Task: estimate the r²SCAN result for Fe2IrGa (F-43m).
Answer: crystal density 11.97 g/cm^3, formation energy with respect to competing phases 22 meV per atom, energy of cohesion 5.08 eV/atom and Fermi-level density of states 0.63 per eV per atom

Q: What does r²SCAN give for cubic intermetallic VMo3 (Fm-3m)?
A: The crystal density is 9.38 g/cm^3, the formation energy with respect to competing phases is 3 meV per atom, the energy of cohesion is 5.49 eV/atom and the Fermi-level density of states is 0.50 per eV per atom.

Task: estimate the r²SCAN result for orthorhombic Tm5AsS4 (Immm).
Answer: crystal density 8.49 g/cm^3, formation energy with respect to competing phases 3 meV per atom and Fermi-level density of states 0.38 per eV per atom

Q: What does r2SCAN+U give for rhombohedral NiF3 (nickel trifluoride) (R-3)?
A: The crystal density is 4.48 g/cm^3 and the formation energy with respect to competing phases is -94 meV per atom.

Q: What does r²SCAN give for tetragonal RbOF (I4mm)?
A: The crystal density is 3.48 g/cm^3 and the energy of cohesion is 2.68 eV/atom.

Q: What does r²SCAN give for orthorhombic iron beryllium boride FeBeB (Cmcm)?
A: The crystal density is 5.24 g/cm^3, the formation energy with respect to competing phases is 47 meV per atom, the energy of cohesion is 5.10 eV/atom and the Fermi-level density of states is 0.26 per eV per atom.

Task: estimate the r2SCAN+U result for α-manganese molybdate (C2/m).
Answer: crystal density 4.14 g/cm^3 and formation energy with respect to competing phases 18 meV per atom
Measurements on it find a density of 4.05 g/cm³ (monoclinic, 298 K).

Task: estimate the r²SCAN result for α-germanium telluride (R3m).
Answer: crystal density 5.94 g/cm^3, formation energy with respect to competing phases 36 meV per atom and energy of cohesion 3.10 eV/atom
When it is measured, the density is 6.2 g/cm³ and the cohesive energy is 589 kJ/mol (heats of formation).

Q: What does r²SCAN give for tetragonal lanthanum rhodium germanide LaRhGe3 (I4mm)?
A: The crystal density is 7.69 g/cm^3, the formation energy with respect to competing phases is -54 meV per atom, the energy of cohesion is 5.00 eV/atom and the Fermi-level density of states is 0.31 per eV per atom.

Q: What does r²SCAN give for wurtzite-derived Mg2SbN3?
A: The crystal density is 4.35 g/cm^3, the formation energy with respect to competing phases is -14 meV per atom and the energy of cohesion is 3.92 eV/atom.

Q: What does r²SCAN give for LiCdAs (P4/nmm)?
A: The crystal density is 5.13 g/cm^3, the formation energy with respect to competing phases is 144 meV per atom and the energy of cohesion is 2.29 eV/atom.

Q: What does r²SCAN give for rhombohedral yttrium vanadium oxide Y6VO12 (R-3)?
A: The crystal density is 5.17 g/cm^3, the formation energy with respect to competing phases is 99 meV per atom, the energy of cohesion is 6.83 eV/atom and the Fermi-level density of states is 0.45 per eV per atom.